Simulation summary

Within B2GP-PLYP-D3(BJ)//ωB97X-D3(BJ), the ion-pair process e⁻ + W(CO)3(PH3) → [W(CO)3]⁻ + [PH3]⁺ + e⁻ (gas phase) (remark: not checked against measurements) is found to have a thermochemical threshold Eth(0 K) of 9.56 eV.
Mo(NH)(OH)Cl bound to the (001) face of β-Mo2N terminated by both molybdenum and nitrogen was studied in RPBE//rev-vdW-DF2 (remark: the same calculation in rev-vdW-DF2 missed its lab check), where its formation energy relative to Mo(s), HCl(g), NH3(g), H2O(g) and H2(g) equals -1.59 eV.
Within r2SCAN, a Rh dopant on a Hf site in HfZrO4 (No. 7) (polar o-phase, (001) planes stacked Hf/Zr/Hf/Zr, q = -3) is found to have a q_Bader(O) averaged over 2 atoms 2.0 Å from the defect center of -1.22 e, a q_Bader(O) averaged over 2 atoms 2.1 Å from the defect center of -1.25 e, a Zr Bader charge (one atom, 2.7 Å from the defect center) of 2.58 e, a Zr Bader charge (one atom, 2.8 Å from the defect center) of 2.60 e, an O Bader charge (one atom, 2.9 Å from the defect center) of -1.27 e and an O Bader charge (one atom, 3.0 Å from the defect center) of -1.33 e.
The complex formed by a Cl dopant on a C site and an O interstitial in 4H-SiC (No. 186) (4H polytype, charge 0, spin 1/2, on the quasi-cubic site of C, about Cs symmetry, nucleus: O with 3 Si at 1.68 to 1.99 Å, part of the defect, 3.91 Å from the atom with the most spin) was studied in DD-PBE0 on HSE06 geometries, where its isotropic ¹⁷O hyperfine constant A_iso equals -2.66 MHz, its A_dip(¹⁷O) (A∥ = A_iso + 2A_dip) equals -0.19 MHz, its oxygen-17 quadrupole coupling constant (QCC) equals 4.74 MHz and its N↑ − N↓ in the atom's Voronoi cell equals 0.001 electrons.
The complex formed by an Al dopant on a Ga site and the Ga vacancy in β-Ga2O3 (No. 12) (charge -3, on the Ga site with 4 O at 1.84 to 1.87 Å, atom: O with 3 Ga at 1.89 to 1.94 Å, 2.0 Å from the defect) was studied in PBEsol ΔSCF on r2SCAN geometries (remark: such values missed their lab check), where its ΔEB(O 1s) relative to the same site in the perfect lattice equals -2.08 eV and its O 1s binding energy minus its site-averaged value in the defect-free lattice equals -1.97 eV.
Within r2SCAN+rVV10, the reaction Ru(EtCp)2 → Ru(EtCp)* + EtCp* (Ru(EtCp)2 = bis(ethylcyclopentadienyl)ruthenium) at a full inhibitor layer of pyridine (bound by pyridine → C5H4N* + ½ H2; 4.6 per nm²) on bare Mo(110) (1.54 nm² cell) (remark: not checked against measurements; from a constrained structure, not a true saddle) is found to have an apparent barrier (transition state vs. separated reactants) of 6.37 eV, an activation barrier relative to the adsorbed state of 7.14 eV and an inhibitor-induced shift in transition-state energy (inhibited minus uninhibited surface, each at its best site) of 8.85 eV.
PtSi (110) (No. 62) (outer planes as cut: Si/Pt/Pt/Si at depths of 0.0/0.5/0.6/1.1 Å, axes: 5.7 × 3.6 × 6.0 Å) was studied in r2SCAN+rVV10//rev-vdW-DF2 (remark: not checked against measurements), where its workfunction equals 5.03 eV. In the lab, PtSi (Pnma) shows a work function of 4.97 eV.
the reaction Ru(PhEt)(chd)* + O* → Ru(cyclo[C(CHCH3)CHCHCHCHCH])(chd)* + OH* on Ru(10-11) (PhEt: ethylbenzene, chd: 1,3-cyclohexadiene) was studied in r2SCAN+rVV10//rev-vdW-DF2 (remark: this method puts whole depositions too far uphill), where its reaction energy with each species adsorbed separately equals -3.23 eV.